Simulation summary

dehydrated amorphous SiO2 surface exposing strained silicon atoms and bearing 1.4 free OH groups per square nanometer, O atom (bonded to O and Si of the surface) of adsorbed atomic O, coverage 0.69 per nm² | r2SCAN on r2SCAN+rVV10 geometries (remark: one small patch, and a learned potential made the glass; the surface is metastable, as it has a lower form; a bond of the surface opens) | ground-state q_Bader(O): -0.79 e
the gas-phase dissociative electron attachment e⁻ + TaCl → Ta + Cl⁻ | ωB97M-V//ωB97X-D3(BJ) (remark: not checked against measurements; a ground state's spin is unsure; an atom's spin-orbit lowering may be too small) | 0 K thermochemical threshold energy: 0.70 eV
gas-phase reaction Ga(dmap) + H2O → Ga(OH) + Hdmap, dmap: 1-dimethylamino-2-propoxo | CCSD(T)//PBE0-D3(BJ) (remark: not checked against measurements) | molar enthalpy of reaction, Δ_rH_m, at 298 K: 34.8 kJ mol⁻¹
HfZrO4 (space group Pc), vacancy of Zr, polar orthorhombic phase, Hf and Zr in alternate (001) planes, charge -3, spin 1/2, about C1 symmetry, nucleus: Zr with 7 O at 2.01 to 2.28 Å, 2.13 Å from the atom with the most spin | DD-PBE0 on HSE06 geometries (remark: this charge is never the stable one; the isotropic part lacks core polarization) | axial hyperfine parameter b of ⁹¹Zr (defined by A∥ = a + 2b): -1.28 MHz
CH2ICH adsorbate on Ru(0001) | r2SCAN+rVV10//rev-vdW-DF2 (remark: the same calculation in rev-vdW-DF2 missed its lab check; some starts fell apart, so it may be short-lived) | E_f [CH4(g)/HI(g)/H2(g) reference]: 0.71 eV
pseudomorphic Ag overlayer on Fe(100) | rev-vdW-DF2 (remark: the same calculation in r2SCAN+rVV10 missed its lab check on wetting) | formation energy per atom of monolayer 1 relative to the unstrained bulk metal (negative = wetting): -0.35 eV | energy cost per atom of growing monolayer 2 from strain-free bulk metal: -0.01 eV | energy cost per atom of growing monolayer 3 from strain-free bulk metal: 0.02 eV | Δγ = (EML/sub − E_sub − N E_bulk)/A: -0.70 J/m^2 | binding energy per atom of the first monolayer relative to free atoms (positive = bound): 3.11 eV | E_buried − E_overlayer per film atom, for the first monolayer under the top substrate layer: 1.37 eV
a-TiO2 slab with 4.1 surface OH per nm², reaction [C2H5O]* + Hf(NMe2)4 → NMe2* + [C2H5O]Hf(NMe2)3 (Hf(NMe2)4 = tetrakis(dimethylamido)hafnium) at a full inhibitor layer of ethanol (bound by EtOH + OH* → C2H5O* + H2O; 4.1 per nm²), 1.46 nm² cell, gas at 10 Pa | transition-state theory on rev-vdW-DF2//r2SCAN+rVV10 (remark: not checked against measurements; no saddle was found; one patch of a glass that a learned potential made; the products lie above the transition state; with estimated vibrations) | log10 of the reactive sticking probability at 250 °C: -0.3
gaseous TiF3(OH)⁻, doublet, anion of: trifluoro(hydroxo)titanium | ωB97X-D3(BJ) | charge on the Ti atom from Hirshfeld population analysis (HPA): 0.44 e | q_Hirshfeld per F atom: -0.37 e | Hirshfeld charge on the hydroxyl group: -0.33 e | Ti Hirshfeld spin population: 0.90 | Hirshfeld spin population on each F atom: 0.03 | Hirshfeld fragment spin population ρ_spin of the hydroxo ligand: 0.03
adsorbed TMA on clean copper (110), coverage 0.93 per nm², intact | r2SCAN+rVV10 | shortest bond from adsorbate Al to surface Cu: 2.40 Å | shortest bond from adsorbate C to surface Cu: 2.12 Å | largest Δd(Al-C) on adsorption: 0.176 Å | largest Δd(C-H) on adsorption: 0.018 Å
S at the coincidence interface of Cu(111) with N-terminated wurtzite AlN(000-1), substituting for Cu 3.0 Å from the interface plane, one solute atom per 0.72 nm², matched at 13:9 surface cells, rotated by 13.9°, AlN strained by -2.2% and -2.2% | DFT-r2SCAN (remark: not checked against measurements; an idealized interface, with no sites tried inside the AlN) | solute segregation energy, referenced to a substitutional site in bulk Cu (negative values favour segregation): -0.61 eV
single gas-phase pair of neutral Ar and Ga atoms, lowest electronic state found, the interaction energy over the bare nuclei's repulsion | scalar-relativistic r2SCAN (remark: not checked against measurements) | screening function at r = 3 Å: 1.3e-05 | screening function at r = 3.25 Å: -9.01e-07
lanthanum diiodide (space group I4/mmm), r2SCAN structure | HSE06 + Boltzmann transport with a constant mean free path (remark: not checked against measurements; without dispersion, so weakly bound layers or chains may lie too far apart) | Δρ⊥/ρ0 (orbital, averaged over three axes, Bλ = 100 T·nm): 0.26 % | Δρ⊥/ρ0 (orbital, averaged over three axes, Bλ = 1000 T·nm): 16 % | relative resistivity change from orbital motion in a longitudinal magnetic field, averaged over three axes at Bℓ = 100 T nm: 0.26 % | relative resistivity change from orbital motion in a longitudinal magnetic field, averaged over three axes at Bℓ = 1000 T nm: 16 %
polar orthorhombic (Pca21) HfO2 with La on 12.5% of the cation sites and compensating vacancies on 3.12% of the O sites, (111) film at 0% biaxial strain, one quasi-random Hf28La4O62 cell | r2SCAN+rVV10 | crystallographic density: 9.841 g/cm^3 | ω_eff of the polar phonons: 278 cm⁻¹
(2×1)-reconstructed Si(100) surface with one Si–NH2 and one Si–H per dimer, all Si–NH2 on the same side of the row, O atom (in C5H8O2; bonded to C, and to Si of the surface; accepting an H bond from O) of reacted acetylacetone (enol) (inserted into a surface Si-Si bond), coverage 0.85 per nm² | HSE06 ΔSCF on r2SCAN+rVV10 geometries (remark: not checked against measurements; other products may be lower) | O 1s binding energy shift relative to O bonded to C in gas-phase acetylacetone: -1.33 eV
*SiCl2F2 → *SiCl2F + *F on Mo3Si(110) (Si-terminated) | rev-vdW-DF2 (remark: this method missed its lab check; DFT didn't follow the whole path) | forward activation barrier from the adsorbed reactant: 0.32 eV | apparent activation barrier, referenced to the gas-phase reactant: -0.03 eV
amorphous Ga2O3, Ga atom (bonded to 4 O; 3.10 Å from the defect) at an O vacancy holding two H (charge +2; as one H on metal and a hydroxyl; the missing O was bonded to 3 Ga; nearest metals Ga at 1.8 Å, Ga at 1.8 Å, Ga at 2.6 Å, Ga at 3.1 Å and Ga at 3.5 Å) | DFT-r2SCAN (remark: such values missed their lab check; a learned potential made the glass) | gallium-71 quadrupolar coupling C_Q: -13.3 MHz | quadrupolar asymmetry parameter ηQ: 0.39